Simulation summary

According to r²SCAN, Ir on Ge's site in diamond-cubic Ge (space group Fd-3m) (charge -1) (remark: rough, as its electronic state depends on the k-points) has a distance of the iridium atom from its nominal lattice position of 0.18 Å. At the r2SCAN+rVV10 level, the reaction SiH2Cl* + H* → SiH2* + HCl(g) (elimination from an adsorbed fragment; the group's Cl leaves with the other site's H) at two bonded surface atoms (Si-SiH2Cl and C-H) on 4H-SiC(11-20) (rest of the surface covered with H) (A_cell = 1.07 nm²) (remark: the reference surface relaxed to a lower form) shows a ZPE correction to the activation barrier of -0.19 eV and a ZPVE correction to the reaction energy to the separated products of -0.15 eV. According to r2SCAN+rVV10, a bilayer of WSiGeN4 (N-Si-N-W-N-Ge-N from the bottom) on WSi2N4 in AbBcBbA CaAbAaC stacking (site order bottom to top, uppercase = anion, coherently strained layers) (remark: not checked against measurements) has a vacuum-aligned VBM at Γ (upper-side vacuum) of -5.677 eV, a projected weight of the highest-energy valence band state on layer 1 from the bottom of 7 %, a projected weight of the highest-energy valence band state on layer 2 from the bottom of 93 %, a conduction band minimum at K relative to the top vacuum level of -3.788 eV, a CBM weight on layer 1 from the bottom of 100 % and a CBM weight on layer 2 from the bottom of 0.00 %. According to PW6B95-D3(BJ)//ωB97X-D3(BJ), the gas-phase protolysis Al(CH3CH(CH3)O)(CH3)I + HI → Al(CH3CH(CH3)O)I2 + CH4 has a ΔH of reaction at 298 K of -135.5 kJ mol⁻¹. At the r²SCAN level, near-interfacial O_i defect in an a-HfO2/a-InGa3Zn2O8 stack (0.1 Å into the amorphous HfO2 from interface 2, bonded to 1 In + 2 O at charge +2, bonded to 2 Ga + 1 In + 1 Zn at charge -2, Fermi level at the VBM of amorphous InGa3Zn2O8, against O2 molecules) (remark: one site in one model; the defect moves or rebonds away from this site; its depth differs with its charge; not checked against measurements) shows a formation energy (q = +1) of 0.33 eV. At the GGA-PBEsol level, polar orthorhombic ZrO2 (space group 29) with cation-site Nd at 6.25% and compensating O vacancies on 1.56% of the O sublattice (Zr30Nd2O63 SQS (one configuration), (001) film strained biaxially by +2%, collective polarization reversal, anions crossing the cation planes, Pbcm-mediated) (remark: the same calculation in r2SCAN+rVV10 missed its lab check; real films switch at far lower fields) shows an ideal coercive field from the steepest point of the switching energy profile, forward of 14.2 MV/cm and an intrinsic Ec from the steepest slope of the path (backward) of 14.1 MV/cm. At the optB88-vdW//rev-vdW-DF2 level, the reaction Cu(cyclo[CH2CH2CHCHCH2CHCHCH])(hfac)* → Cu(hfac)* + cyclo[CH2CH2CHCHCH2CHCHCH]* on Al/Cu-terminated η2-CuAl(001) (axes b < c < a) (hfac: hexafluoroacetylacetonate) (remark: this method puts whole depositions too far uphill; close to its periodic image, so may depend on the cell's size) shows a ΔEr (each adsorbed species calculated separately) of -0.20 eV. At the HSE06-D3(BJ)//r2SCAN+rVV10 level, the etch step (*N)3SiF + Cl(g) → (*N)2SiClF + *N• (Cl• breaking the Si-N back bond, from the Si side) on a-Si3N4 slab carrying 4.3 F and 4.3 NH per nm² of surface (site Si initially bonded to F (1.58 Å), N (1.73 Å), N (1.77 Å) and N (1.80 Å), breaking the 1.80 Å bond, 1.16 nm² cell) (remark: not checked against measurements; one patch of a glass that a learned potential made; one site of one small amorphous model; the surface is metastable, as it has a lower form; without the halogen atom's spin-orbit coupling) shows an adsorption energy E_ads before reaction (negative = exothermic) of -0.41 eV. According to RPBE//r2SCAN+rVV10, the etch step (*O)2SiCl2 + Cl2(g) → (*O)SiCl3 + *OCl (Cl2 breaking the Si-O back bond; once the site has reacted with 1 HCl) on (101) surface of α-cristobalite SiO2 with a single-silanol density of 4.9 nm⁻² (A_cell = 1.63 nm²) (remark: not checked against measurements) has an adsorption energy E_ads before reaction (negative = exothermic) of 0.11 eV and an energy of reaction (infinitely separated reactants to product) of 1.77 eV. At the rev-vdW-DF2 level, Al(CH3)ClI(ads) → AlClI(ads) + CH3(ads) on Al-terminated ZrAl3-type ZrAl3(110) shows an Al-C separation at the saddle point for the dissociating bond of 2.58 Å, an imaginary frequency of the transition state (magnitude, rigid slab) of 104 cm-1, a Bader charge on the adsorbate in the transition state (net) of -1.34 e and a ΔE_ZPE‡ for the forward reaction of -0.01 eV. At the RPBE//rev-vdW-DF2 level, Rh(CH2CHCH2)(CO)2 adsorbed on Rh(211) precovered with 7.5 NH per nm² (1.07 nm² cell) (remark: the same calculation in rev-vdW-DF2 missed its lab check on clean surfaces; the layer rearranges into a higher form than its reference, and a lower one may exist) shows a ΔE_ads (negative for stable adsorption) of -0.01 eV and an adsorption energy penalty vs. the clean surface (positive = weaker binding) of 2.29 eV. According to r2SCAN+rVV10//rev-vdW-DF2, the reaction Ru(dmbd)(CO)3* → Ru(CH3C(CH)C(CH2)CH3)(CO)3* + H* on Ru(10-15) precovered with 1.2 dmbd per nm² (1.69 nm² cell, dmbd: 2,3-dimethylbutadiene) (remark: the same calculation in rev-vdW-DF2 missed its lab check on clean surfaces' barriers; an adsorbed state may be short-lived) has an activation energy (Ea) relative to the adsorbed reactant state of 0.43 eV.